Relaxed structures from a DFT study of interstitial O at the 1/2⟨110⟩ 60° dislocation in Al (Fm-3m)

They can include metastable forms and reference structures, such as a clean host or a free molecule. Learned potentials proposed many of the starting structures, and made any amorphous part.

The defect in the dipole's cell (Al630O), relaxed in PBEsol with the first 423 atoms held:
631
Lattice="43.3893 0 -0.7098 1.2841 27.7781 0.7352 0 0 8.5178" pbc="T T T"
Al 42.283 10.453 -0.291
Al 39.009 12.646 -0.262
Al 24.313 5.518 -0.17
Al 40.767 8.048 -0.192
Al 37.442 10.248 -0.186
Al 37.671 3.33 -0.068
Al 34.268 5.519 -0.109
Al 39.254 5.678 -0.104
Al 26.018 7.792 -0.125
Al 30.944 7.769 -0.119
Al 21.109 7.94 -0.125
Al 35.867 7.873 -0.133
Al 27.684 10.086 -0.096
Al 32.569 10.109 -0.125
Al 22.811 10.21 -0.08
Al 41.154 1.187 -0.003
Al 42.734 3.523 -0.03
Al 2.209 8.272 0.344
Al 3.698 10.674 0.251
Al 0.896 5.864 0.652
Al 2.873 1.386 0.794
Al 4.491 3.717 0.83
Al 44.328 24.488 0.819
Al 40.845 26.63 0.753
Al 41.233 19.77 0.943
Al 42.745 22.14 0.854
Al 8.019 1.49 0.991
Al 42.991 15.171 1.014
Al 39.718 17.365 1.043
Al 18.273 1.177 1.109
Al 13.153 1.408 1.09
Al 9.747 3.768 1.118
Al 6.125 5.994 1.135
Al 41.42 12.756 1.096
Al 38.171 14.949 1.142
Al 20.053 3.373 1.179
Al 14.944 3.61 1.175
Al 21.814 5.596 1.242
Al 43.195 8.152 1.166
Al 39.868 10.345 1.187
Al 36.594 12.546 1.214
Al 35.153 3.246 1.332
Al 31.78 5.468 1.298
Al 36.758 5.592 1.316
Al 16.768 5.804 1.251
Al 41.759 5.77 1.322
Al 11.492 6.012 1.274
Al 28.48 7.762 1.299
Al 33.406 7.808 1.298
Al 23.559 7.853 1.292
Al 18.676 8.045 1.302
Al 38.322 7.954 1.264
Al 13.914 8.303 1.338
Al 25.244 10.131 1.331
Al 30.127 10.079 1.312
Al 35.008 10.167 1.269
Al 38.609 1.086 1.392
Al 40.196 3.424 1.367
Al 9.278 8.399 1.398
Al 20.391 10.314 1.353
Al 15.6 10.571 1.396
Al 22.07 12.585 1.393
Al 17.28 12.84 1.433
Al 10.841 10.766 1.463
Al 12.485 13.056 1.479
Al 18.94 15.113 1.468
Al 14.131 15.335 1.505
Al 9.285 15.421 1.545
Al 15.8 17.611 1.541
Al 2.543 26.828 1.519
Al 4.59 8.361 1.597
Al 6.091 10.733 1.584
Al 7.673 13.087 1.55
Al 4.438 15.35 1.617
Al 1.169 17.57 1.647
Al 6.042 17.709 1.586
Al 10.927 17.733 1.557
Al 2.744 19.945 1.594
Al 17.502 19.881 1.586
Al 12.593 20.028 1.586
Al 7.667 20.05 1.58
Al 4.342 22.299 1.57
Al 14.298 22.302 1.631
Al 9.317 22.37 1.6
Al 5.97 24.639 1.578
Al 7.621 26.969 1.622
Al 2.851 12.971 1.67
Al 16.026 24.549 1.694
Al 10.992 24.67 1.651
Al 12.698 26.944 1.728
Al 1.298 10.569 1.763
Al 17.784 26.762 1.766
Al 1.9 3.621 2.147
Al 0.314 1.288 2.159
Al 3.465 5.945 2.217
Al 41.802 24.394 2.223
Al 43.389 26.731 2.198
Al 5.437 1.463 2.298
Al 43.678 19.864 2.326
Al 7.12 3.751 2.441
Al 43.83 12.869 2.449
Al 42.132 17.473 2.403
Al 15.714 1.298 2.523
Al 10.59 1.477 2.476
Al 42.283 10.453 2.548
Al 40.58 15.061 2.495
Al 17.508 3.488 2.596
Al 12.357 3.721 2.583
Al 40.767 8.048 2.648
Al 39.009 12.646 2.577
Al 24.312 5.518 2.669
Al 34.268 5.519 2.73
Al 19.304 5.694 2.663
Al 39.254 5.678 2.736
Al 14.176 5.92 2.684
Al 8.78 6.023 2.666
Al 26.018 7.792 2.714
Al 30.943 7.769 2.72
Al 21.109 7.94 2.714
Al 35.867 7.873 2.706
Al 16.274 8.166 2.736
Al 27.684 10.086 2.743
Al 32.569 10.109 2.714
Al 37.442 10.248 2.653
Al 41.154 1.187 2.837
Al 37.671 3.33 2.771
Al 42.734 3.523 2.809
Al 11.592 8.408 2.785
Al 22.811 10.21 2.76
Al 17.988 10.436 2.791
Al 13.221 10.698 2.846
Al 19.672 12.708 2.832
Al 6.946 8.365 2.88
Al 8.466 10.761 2.934
Al 14.886 12.964 2.875
Al 10.078 13.096 2.929
Al 16.541 15.235 2.907
Al 11.711 15.399 2.942
Al 18.22 17.507 2.947
Al 5.264 13.044 3.023
Al 6.861 15.402 2.995
Al 3.602 17.651 3.031
Al 8.484 17.739 2.988
Al 13.367 17.689 2.969
Al 5.204 20.01 3.003
Al 15.051 19.967 3.008
Al 10.131 20.057 3.002
Al 1.852 22.226 2.984
Al 6.83 22.35 3.002
Al 11.806 22.353 3.037
Al 3.457 24.572 2.968
Al 8.481 24.676 3.034
Al 5.082 26.911 2.983
Al 3.698 10.674 3.091
Al 2.017 15.271 3.087
Al 16.796 22.224 3.058
Al 13.506 24.626 3.097
Al 10.161 26.978 3.105
Al 2.209 8.272 3.184
Al 15.237 26.868 3.173
Al 0.896 5.864 3.491
Al 2.873 1.386 3.633
Al 40.845 26.63 3.592
Al 4.491 3.717 3.669
Al 42.745 22.14 3.694
Al 44.328 24.488 3.658
Al 8.019 1.49 3.83
Al 41.233 19.77 3.782
Al 18.273 1.177 3.948
Al 13.153 1.408 3.929
Al 41.42 12.756 3.935
Al 42.991 15.171 3.853
Al 39.718 17.365 3.882
Al 20.053 3.373 4.018
Al 14.944 3.61 4.014
Al 9.747 3.768 3.958
Al 6.125 5.994 3.974
Al 43.195 8.152 4.005
Al 39.868 10.345 4.027
Al 38.171 14.949 3.981
Al 31.78 5.468 4.137
Al 21.814 5.596 4.082
Al 16.768 5.804 4.09
Al 11.492 6.012 4.114
Al 28.48 7.762 4.138
Al 33.406 7.808 4.137
Al 23.559 7.853 4.131
Al 18.676 8.045 4.142
Al 38.322 7.954 4.104
Al 35.008 10.167 4.108
Al 36.594 12.546 4.053
Al 38.609 1.086 4.231
Al 35.153 3.246 4.171
Al 40.196 3.424 4.206
Al 36.758 5.592 4.155
Al 41.759 5.77 4.161
Al 13.914 8.303 4.177
Al 9.278 8.399 4.238
Al 25.244 10.131 4.17
Al 30.127 10.079 4.152
Al 20.391 10.314 4.192
Al 15.6 10.571 4.235
Al 22.07 12.585 4.233
Al 10.841 10.766 4.302
Al 17.28 12.84 4.272
Al 12.485 13.056 4.318
Al 18.94 15.113 4.308
Al 14.131 15.335 4.344
Al 4.59 8.361 4.436
Al 6.091 10.733 4.423
Al 7.673 13.087 4.389
Al 9.285 15.421 4.384
Al 15.8 17.611 4.38
Al 6.042 17.709 4.425
Al 10.927 17.733 4.397
Al 2.744 19.945 4.433
Al 17.502 19.881 4.426
Al 12.593 20.028 4.425
Al 7.667 20.05 4.419
Al 4.342 22.299 4.409
Al 9.317 22.37 4.44
Al 5.97 24.639 4.417
Al 2.543 26.828 4.358
Al 2.851 12.971 4.509
Al 4.438 15.35 4.456
Al 1.169 17.57 4.487
Al 14.298 22.302 4.47
Al 16.026 24.549 4.533
Al 10.992 24.67 4.49
Al 7.621 26.969 4.461
Al 1.298 10.569 4.602
Al 17.784 26.762 4.605
Al 12.698 26.944 4.567
Al 0.314 1.288 4.998
Al 1.9 3.621 4.986
Al 43.389 26.731 5.037
Al 5.437 1.463 5.137
Al 3.465 5.945 5.056
Al 41.802 24.394 5.062
Al 42.132 17.473 5.243
Al 43.678 19.864 5.165
Al 10.59 1.477 5.316
Al 7.12 3.751 5.281
Al 43.83 12.869 5.289
Al 40.58 15.061 5.334
Al 15.714 1.298 5.362
Al 17.508 3.488 5.436
Al 12.357 3.721 5.422
Al 42.283 10.453 5.387
Al 39.009 12.646 5.417
Al 24.312 5.518 5.508
Al 19.304 5.694 5.502
Al 14.176 5.92 5.523
Al 8.78 6.023 5.506
Al 35.867 7.873 5.545
Al 40.767 8.048 5.487
Al 37.442 10.248 5.493
Al 37.671 3.33 5.61
Al 42.734 3.523 5.648
Al 34.268 5.519 5.57
Al 39.254 5.678 5.575
Al 26.018 7.792 5.553
Al 30.944 7.769 5.56
Al 21.109 7.94 5.553
Al 16.274 8.166 5.576
Al 11.592 8.408 5.624
Al 27.684 10.086 5.582
Al 32.569 10.109 5.554
Al 22.811 10.21 5.599
Al 17.988 10.436 5.63
Al 41.154 1.187 5.676
Al 6.946 8.365 5.72
Al 13.221 10.698 5.685
Al 19.672 12.708 5.671
Al 14.886 12.964 5.714
Al 16.541 15.235 5.746
Al 8.466 10.761 5.773
Al 10.078 13.096 5.768
Al 6.861 15.402 5.835
Al 11.711 15.399 5.781
Al 18.22 17.507 5.787
Al 8.484 17.739 5.827
Al 13.367 17.689 5.809
Al 5.204 20.01 5.842
Al 15.051 19.967 5.847
Al 10.131 20.057 5.841
Al 1.852 22.226 5.823
Al 6.83 22.35 5.841
Al 3.457 24.572 5.807
Al 5.082 26.911 5.823
Al 3.698 10.674 5.93
Al 5.264 13.044 5.863
Al 2.017 15.271 5.926
Al 3.602 17.651 5.871
Al 16.796 22.224 5.897
Al 11.806 22.353 5.877
Al 13.506 24.626 5.936
Al 8.481 24.676 5.873
Al 10.161 26.978 5.945
Al 2.209 8.272 6.023
Al 15.237 26.868 6.012
Al 0.896 5.864 6.33
Al 40.845 26.63 6.432
Al 2.873 1.386 6.472
Al 4.491 3.717 6.508
Al 42.745 22.14 6.533
Al 44.328 24.488 6.497
Al 41.233 19.77 6.622
Al 8.019 1.49 6.669
Al 42.991 15.171 6.692
Al 39.718 17.365 6.722
Al 18.273 1.177 6.787
Al 13.153 1.408 6.769
Al 9.747 3.768 6.797
Al 6.125 5.994 6.814
Al 43.195 8.152 6.845
Al 41.42 12.756 6.775
Al 38.171 14.949 6.82
Al 20.053 3.373 6.858
Al 14.944 3.61 6.853
Al 21.814 5.596 6.921
Al 16.768 5.804 6.929
Al 38.322 7.954 6.943
Al 35.008 10.167 6.948
Al 39.868 10.345 6.866
Al 36.594 12.546 6.893
Al 35.153 3.246 7.01
Al 40.196 3.424 7.046
Al 31.78 5.468 6.976
Al 36.758 5.592 6.995
Al 41.759 5.77 7
Al 11.493 6.012 6.953
Al 28.48 7.762 6.977
Al 33.406 7.808 6.976
Al 23.559 7.853 6.971
Al 18.676 8.045 6.981
Al 13.914 8.303 7.016
Al 25.244 10.131 7.01
Al 30.127 10.079 6.991
Al 20.391 10.314 7.032
Al 38.609 1.086 7.071
Al 9.278 8.399 7.077
Al 15.6 10.571 7.074
Al 10.841 10.766 7.142
Al 22.07 12.585 7.072
Al 17.28 12.84 7.112
Al 18.94 15.113 7.147
Al 7.673 13.087 7.228
Al 12.485 13.056 7.157
Al 14.131 15.335 7.183
Al 9.285 15.421 7.223
Al 15.8 17.611 7.219
Al 10.927 17.733 7.236
Al 4.342 22.299 7.248
Al 2.543 26.828 7.197
Al 4.59 8.361 7.275
Al 6.091 10.733 7.262
Al 2.851 12.971 7.348
Al 4.438 15.35 7.295
Al 1.169 17.57 7.326
Al 6.042 17.709 7.265
Al 2.744 19.945 7.273
Al 17.502 19.881 7.265
Al 12.593 20.028 7.264
Al 7.667 20.05 7.258
Al 14.298 22.302 7.31
Al 9.317 22.37 7.279
Al 5.97 24.639 7.256
Al 10.992 24.67 7.33
Al 7.621 26.969 7.301
Al 1.298 10.569 7.442
Al 16.026 24.549 7.372
Al 17.784 26.762 7.445
Al 12.698 26.944 7.406
Al 0.314 1.288 7.838
Al 1.9 3.621 7.826
Al 3.465 5.945 7.895
Al 41.802 24.394 7.901
Al 43.389 26.731 7.876
Al 5.437 1.463 7.977
Al 43.678 19.864 8.005
Al 7.12 3.751 8.12
Al 43.83 12.869 8.128
Al 42.132 17.473 8.082
Al 15.714 1.298 8.202
Al 10.59 1.477 8.155
Al 40.58 15.061 8.174
Al 17.508 3.488 8.275
Al 12.357 3.721 8.262
Al 19.304 5.694 8.341
Al 8.78 6.023 8.345
Al 14.176 5.92 8.362
Al 16.274 8.166 8.415
Al 11.592 8.408 8.464
Al 17.988 10.436 8.47
Al 13.221 10.698 8.524
Al 19.672 12.708 8.511
Al 6.946 8.365 8.559
Al 8.466 10.761 8.613
Al 14.886 12.964 8.553
Al 10.078 13.096 8.607
Al 16.541 15.235 8.586
Al 11.711 15.399 8.621
Al 18.22 17.507 8.626
Al 13.367 17.689 8.648
Al 3.457 24.572 8.647
Al 5.264 13.044 8.702
Al 6.861 15.402 8.674
Al 3.602 17.651 8.71
Al 8.484 17.739 8.667
Al 5.204 20.01 8.681
Al 15.051 19.967 8.687
Al 10.131 20.057 8.68
Al 1.852 22.226 8.663
Al 16.796 22.224 8.737
Al 6.83 22.35 8.681
Al 11.806 22.353 8.716
Al 8.481 24.676 8.713
Al 5.082 26.911 8.662
Al 2.017 15.271 8.766
Al 13.506 24.626 8.776
Al 10.161 26.978 8.784
Al 15.237 26.868 8.852
Al 25.911 0.882 -0.267
Al 20.824 1.062 -0.306
Al 30.988 0.852 -0.165
Al 27.617 3.154 -0.192
Al 22.584 3.273 -0.233
Al 34.176 12.468 -0.156
Al 36.067 0.993 -0.058
Al 32.638 3.18 -0.117
Al 29.294 5.45 -0.141
Al 29.326 12.389 -0.082
Al 30.947 14.71 -0.085
Al 24.478 12.485 -0.044
Al 26.126 14.759 -0.017
Al 29.34 19.392 0.053
Al 24.717 19.529 0.132
Al 27.004 21.791 0.229
Al 23.654 24.221 0.289
Al 32.545 21.834 0.358
Al 28.854 24.043 0.35
Al 25.454 26.417 0.375
Al 30.589 26.333 0.465
Al 34.143 24.113 0.641
Al 35.745 26.44 0.669
Al 37.721 21.954 0.812
Al 39.267 24.296 0.782
Al 23.372 0.955 1.127
Al 36.405 19.546 1.112
Al 28.445 0.846 1.19
Al 25.103 3.198 1.202
Al 34.921 17.14 1.208
Al 33.527 0.908 1.318
Al 30.129 3.145 1.264
Al 26.805 5.469 1.263
Al 31.754 12.409 1.306
Al 33.354 14.771 1.276
Al 26.899 12.417 1.36
Al 28.535 14.71 1.374
Al 23.726 14.858 1.426
Al 30.153 17.037 1.366
Al 31.668 19.456 1.41
Al 25.394 17.123 1.461
Al 20.625 17.386 1.51
Al 27.038 19.391 1.531
Al 22.346 19.659 1.568
Al 29.791 21.784 1.646
Al 24.392 21.91 1.628
Al 19.296 22.128 1.64
Al 26.237 24.111 1.722
Al 21.096 24.338 1.706
Al 31.496 24.06 1.844
Al 28.019 26.34 1.826
Al 22.886 26.532 1.78
Al 33.171 26.356 1.999
Al 35.164 21.873 2.094
Al 38.297 26.531 2.141
Al 36.716 24.2 2.154
Al 40.244 22.048 2.27
Al 38.805 19.667 2.424
Al 20.826 1.061 2.535
Al 37.316 17.249 2.537
Al 25.911 0.884 2.569
Al 27.618 3.156 2.647
Al 22.583 3.274 2.607
Al 35.765 14.847 2.631
Al 30.988 0.849 2.676
Al 32.64 3.179 2.723
Al 29.294 5.45 2.699
Al 34.175 12.466 2.683
Al 30.946 14.712 2.747
Al 32.529 17.081 2.713
Al 34.029 19.449 2.692
Al 36.068 0.992 2.783
Al 29.326 12.389 2.756
Al 24.479 12.484 2.796
Al 26.126 14.757 2.822
Al 27.775 17.037 2.841
Al 21.333 14.983 2.868
Al 23.014 17.255 2.908
Al 29.349 19.396 2.898
Al 24.714 19.527 2.974
Al 19.936 19.775 3
Al 27.048 21.807 3.027
Al 21.817 22.02 3.053
Al 23.653 24.221 3.128
Al 18.555 24.45 3.122
Al 32.523 21.821 3.167
Al 28.873 24.049 3.166
Al 25.46 26.417 3.214
Al 20.335 26.647 3.193
Al 30.589 26.336 3.295
Al 34.127 24.104 3.481
Al 35.742 26.435 3.51
Al 39.266 24.296 3.623
Al 37.72 21.954 3.653
Al 28.445 0.851 4.031
Al 23.373 0.955 3.966
Al 25.103 3.197 4.042
Al 36.402 19.55 3.954
Al 30.129 3.144 4.104
Al 26.804 5.468 4.101
Al 31.753 12.409 4.145
Al 33.352 14.772 4.116
Al 34.917 17.144 4.05
Al 33.528 0.905 4.155
Al 26.899 12.413 4.198
Al 28.536 14.706 4.211
Al 30.16 17.02 4.192
Al 31.675 19.445 4.242
Al 23.726 14.861 4.265
Al 25.393 17.126 4.298
Al 20.626 17.384 4.351
Al 27.046 19.417 4.369
Al 22.341 19.655 4.406
Al 29.899 21.741 4.407
Al 24.356 21.903 4.463
Al 19.297 22.128 4.478
Al 21.093 24.339 4.545
Al 26.247 24.102 4.565
Al 22.892 26.53 4.619
Al 31.476 24.072 4.673
Al 28.013 26.359 4.659
Al 33.165 26.351 4.841
Al 35.151 21.876 4.933
Al 36.71 24.2 4.993
Al 38.298 26.531 4.981
Al 40.243 22.047 5.109
Al 38.807 19.664 5.262
Al 25.912 0.888 5.409
Al 20.825 1.06 5.373
Al 22.583 3.273 5.445
Al 37.314 17.25 5.376
Al 30.991 0.854 5.514
Al 27.618 3.155 5.488
Al 29.296 5.449 5.541
Al 34.176 12.468 5.523
Al 35.764 14.846 5.469
Al 34.015 19.463 5.536
Al 36.066 0.99 5.62
Al 32.639 3.181 5.56
Al 29.327 12.39 5.594
Al 24.478 12.481 5.635
Al 30.944 14.717 5.59
Al 32.524 17.077 5.556
Al 26.122 14.751 5.662
Al 21.334 14.984 5.708
Al 27.761 17.008 5.677
Al 23.015 17.255 5.748
Al 29.368 19.244 5.718
Al 24.706 19.524 5.809
Al 19.938 19.775 5.84
Al 26.957 21.778 5.887
Al 21.811 22.02 5.894
Al 32.487 21.835 6.007
O 28.853 22.208 5.957
Al 28.87 24.127 6.027
Al 23.655 24.222 5.967
Al 18.554 24.45 5.962
Al 20.335 26.647 6.032
Al 30.593 26.349 6.141
Al 25.454 26.42 6.052
Al 34.107 24.098 6.321
Al 35.734 26.431 6.347
Al 37.721 21.954 6.489
Al 39.269 24.297 6.46
Al 23.372 0.957 6.806
Al 36.401 19.548 6.79
Al 28.449 0.853 6.872
Al 30.13 3.145 6.944
Al 25.104 3.196 6.883
Al 26.804 5.468 6.941
Al 34.915 17.144 6.885
Al 33.528 0.907 6.995
Al 26.898 12.414 7.037
Al 31.753 12.409 6.984
Al 33.353 14.77 6.956
Al 28.534 14.703 7.053
Al 23.726 14.859 7.107
Al 30.158 17.009 7.06
Al 25.394 17.127 7.137
Al 31.661 19.453 7.087
Al 20.626 17.385 7.19
Al 27.044 19.401 7.199
Al 22.343 19.655 7.248
Al 24.348 21.904 7.307
Al 19.298 22.128 7.32
Al 29.96 21.756 7.436
Al 26.242 24.098 7.397
Al 21.093 24.339 7.386
Al 31.481 24.074 7.535
Al 28.011 26.363 7.51
Al 22.892 26.528 7.456
Al 33.172 26.355 7.679
Al 35.164 21.875 7.771
Al 36.72 24.202 7.83
Al 38.3 26.533 7.819
Al 40.244 22.047 7.95
Al 38.806 19.665 8.101
Al 37.314 17.249 8.214
Al 35.765 14.846 8.307
Al 32.529 17.081 8.395
Al 34.024 19.452 8.371
Al 21.333 14.983 8.547
Al 27.774 17.04 8.519
Al 23.015 17.256 8.587
Al 19.938 19.776 8.678
Al 21.819 22.022 8.736
Al 18.554 24.45 8.8
Al 20.334 26.647 8.871
